First-principles data

Sc4Ru3Si, (110) slab, about 9 Å thick, orientation given in the ordered crystal's axes, with nickel in place of the outermost ruthenium by r²SCAN → vacuum work function 3.93 eV
Pd5Au4Bi(110) surface (P4/mmm, tetragonal), 4.7 Å thick layer by HSE06 (remark: doubtful) → vacuum work function 4.97 eV
TaPdZn2(110) surface (P4/mmm, tetragonal), 8.1 Å thick layer by r2SCAN+SOC → vacuum work function 4.51 eV
BaInAs(100) surface (Pnma, orthorhombic), 7.8 Å thick layer by r²SCAN → vacuum work function 3.34 eV
MnIrCoAl(110) surface (F-43m, cubic), 4.1 Å thick layer by PBEsol → vacuum work function 4.84 eV
WSnS4, two-dimensional structure by HSE06 (remark: doubtful) → vacuum work function 6.24 eV
NbNi2Sn(110) surface (Fm-3m, cubic), 10.8 Å thick layer by r²SCAN → vacuum work function 4.62 eV
Ba, (0001) slab, slab thickness of about 14 Å by HSE06 (remark: doubtful: this k-mesh is coarse for a metal) → vacuum work function 2.38 eV